Task: estimate the r²SCAN+rVV10 result for Co2FeAl (Fm-3m) (-3% biaxial strain in the (001) plane, other dimensions held).
Answer: total magnetic moment per atom 1.25 μB per atom
When unstrained Co2FeAl (Heusler, Fm-3m) is measured, the saturation moment per atom is 1.3 μB (polycrystal, 4.2 K, SQUID magnetometry).

Task: estimate the HSE06+D3(BJ) result for ordered ZrSe₁.₅Te₀.₅ (P3m1) (in the unit cell of Pt₂Se₃Te).
Answer: computed bandgap 0.00 eV

Q: What does r2SCAN give for LuNaO₂ (P6₃/mmc) (+1% uniaxial strain parallel to [11̄00])?
A: The ε(0) is 14.0.

Q: What does SCAN+rVV10 give for ordered AuTlI₁.₅Br₂.₅ (P1) (+3% equibiaxial strain in (001), other strain components zero)?
A: The computed minimum vertical band gap is 0.973 eV.

Q: What does PBEsol give for Sr2MgAl (R3m)?
A: The Θ_D (elastic) is 200.9 K.

Q: What does LDA give for ordered BeTe₀.₇₅Se₀.₂₅ (Amm2) (ε_biax = +3% in the (010) plane)?
A: The computed minimum vertical band gap is 1.852 eV.

Task: estimate the rVV10 result for ZrSe2Cl2 (P-1).
Answer: G_Hill 13.80 GPa, Young's modulus (Voigt–Reuss–Hill average) 35.42 GPa and polycrystalline Poisson's ratio ν (Hill average) 0.283

Task: estimate the PET-OMAD-S (machine-learned potential) result for CuScSe₂ (C2/m) (remark: without LO-TO splitting).
Answer: highest phonon wavenumber at q = 0 (without LO–TO splitting) 265 cm⁻¹

Task: estimate the PBEsol result for AgAl3As2Te2 (P-4m2) (+0.8% biaxial strain in the (100) plane).
Answer: volume 26.5 Å³ per atom

Task: estimate the r2SCAN result for AlGeSb (R3̄m) (in the unit cell of GaGeSb).
Answer: N(E) within ~0.2 eV of E_F 0.060 states/eV per atom

Task: estimate the PBEsol result for Rb₂TeO₂F₄ (I4/m).
Answer: lowest optical phonon frequency at Γ (imaginary shown as negative) 67.77 cm⁻¹, direction-averaged optical dielectric constant 2.198, zero-frequency electronic refractive index (directional average) 1.483 and birefringence (n_e − n_o) 0.047

Task: estimate the HSE06 result for ordered Hg₀.₅Zn₀.₅Se (Cm).
Answer: computed minimum vertical band gap 0.919 eV

Task: estimate the DD-RSH-CAM result for YAcNa₂Se₄ (P2/m).
Answer: computed minimum vertical band gap 3.441 eV

Q: What does r²SCAN+rVV10 give for SiP (C2/m)?
A: The lowest optical phonon frequency at Γ (imaginary shown as negative) is 97.47 cm⁻¹.

Task: estimate the optB86b-vdW result for Ta₃LiO₈ (Cm) (remark: doubtful: it includes the strain energy of another functional's geometry).
Answer: heat of formation -2.90 eV per atom

Task: estimate the SevenNet-l3i5 (machine-learned potential) result for ordered Zr₀.₅Ti₀.₅Zn₂ (Pmmm) (remark: without LO-TO splitting).
Answer: highest phonon wavenumber at q = 0 (without LO–TO splitting) 236 cm⁻¹

Q: What does LDA give for Ag₂B (P3̄m1)?
A: The heat of formation is 0.28 eV per atom.

Q: What does r2SCAN give for Al₂InP₃ (Imm2) (at 3 GPa)?
A: The maximum first-shell bond length around aluminum is 2.357 Å and the relative change in volume ΔV/V_0 is -3.303 %.

Q: What does PET-OMat-S (machine-learned potential) give for ordered Na₀.₅Li₀.₅HgI₃ (Cm)?
A: The transverse wave speed c_T in a polycrystalline solid is 0.943 km s⁻¹ and the Θ_D (elastic) is 91.29 K.

Q: What does r²SCAN+SOC give for In₂B₂AsP₃ (Pm) (remark: doubtful: the gap is so narrow that the bands may be inverted)?
A: The CBM effective mass is 0.47 m0.

Q: What does HSE12s give for cubic InN (ε_biax = -3% in the (110) plane)?
A: The computed minimum vertical band gap is 0.715 eV, the strain energy is 25.98 meV atom⁻¹ and the mean in-plane stress (negative in compression) is -8.688 GPa.
When unstrained InN (zincblende, F-43m) is measured, the band gap is 0.61 eV (direct).

Q: What does r²SCAN+D3(BJ)-ATM give for Cu2GeSeTe2 (Cm)?
A: The volume is 24.7 Å³ per atom.

Task: estimate the vdW-DF-cx result for WCaO₄ (P2/c) (ε_biax = -0.8% in the (100) plane).
Answer: strain energy 0.934 meV atom⁻¹ and mean in-plane stress (negative in compression) -1.520 GPa

Q: What does LDA give for KLaTi2O6 (C2/m) (remark: doubtful: it includes the strain energy of another functional's geometry)?
A: The heat of formation is -3.34 eV per atom.